HSE06 run on SnHgS₂ (space group P3m1), [112̄0] axis strained uniaxially by +1% (remark: doubtful: two programs disagree under PBEsol) finished: c-axis length = 10.52 Å
GGA-PBEsol run on InGa₆Sb₅As₂ (space group R3m) finished: formation energy per atom = -0.15 eV/atom
GGA-PBEsol run on CoNi3Mn2 (space group P2/m) (remark: not the ground state; without LO-TO splitting) finished: maximum zone-center phonon frequency (no LO-TO splitting) = 298 cm-1
r²SCAN run on AlGaSe₃ (space group Cc) finished: formation energy per atom = -0.84 eV/atom